DFT results

* a single Ir adatom at an A step (with a square microfacet), with Zn in every second site of its edge, of Ir(111): PBEsol (remark: the adatom is metastable, as it's lower once it enters or rearranges the surface; the added element's arrangement is assumed) step-foot site energy referenced to the terrace -1.486 eV
* isolated Pt adatom at the B-type step (triangular microfacet) on Cu(111): r2SCAN+rVV10 (remark: the adatom is metastable, as it's lower once it enters or rearranges the surface) step-foot site energy referenced to the terrace -1.106 eV
* single adatom of Ru at a step of type A (square microfacet) on Ru(0001), its edge row having Mg in every third site: PBEsol (remark: the adatom is metastable, as it's lower once it enters or rearranges the surface; the added element's arrangement is assumed) step-foot site energy referenced to the terrace -1.171 eV
* a single Rh adatom at a B step (with a triangular microfacet), with Zn in every second site of its edge, of Rh(111): r2SCAN+rVV10 (remark: the adatom is metastable, as it's lower once it enters or rearranges the surface; the slab's magnetism may be an artefact; the added element's arrangement is assumed) step-foot site energy referenced to the terrace -0.838 eV